Simulation summary

1. zincblende GeSi, Al interstitial defect, ordered model, charge +1, no free-carrier scattering, 1e20 defects/cm³: HSE06 (partly with r2SCAN force constants) + T-matrix and Boltzmann transport (remark: the same calculation in r2SCAN missed its lab check on dopants that give free carriers; from a small supercell, whose images affect the defect strongly; the real, disordered material conducts heat much less well) mean phonon-defect scattering rate (0.5 THz) 0.0069 ns⁻¹, mean phonon-defect scattering rate (1 THz) 0.12 ns⁻¹, mean phonon-defect scattering rate (1.5 THz) 0.85 ns⁻¹, mean phonon-defect scattering rate (2 THz) 5.9 ns⁻¹, mean phonon-defect scattering rate (3 THz) 50 ns⁻¹, mean phonon-defect scattering rate (4 THz) 50 ns⁻¹
2. cubic boron arsenide (F$\bar{4}$3m), O-on-As substitution, charge -1, 2 unpaired electrons, O relaxed off the site, no free-carrier scattering, 1e20 defects/cm³: PBEsol (partly with r2SCAN force constants) + T-matrix and Boltzmann transport (remark: the same calculation in r2SCAN missed its lab check on dopants that give free carriers; leaves out scattering by the defect's spin or reorientation; from a small supercell, whose images affect the defect strongly) mean phonon-defect scattering rate (1.5 THz) 1.0 ns⁻¹, mean phonon-defect scattering rate (2 THz) 3.5 ns⁻¹, mean phonon-defect scattering rate (3 THz) 23 ns⁻¹, mean phonon-defect scattering rate (4 THz) 89 ns⁻¹, mean phonon-defect scattering rate (6 THz) 87 ns⁻¹, mean phonon-defect scattering rate (8 THz) 78 ns⁻¹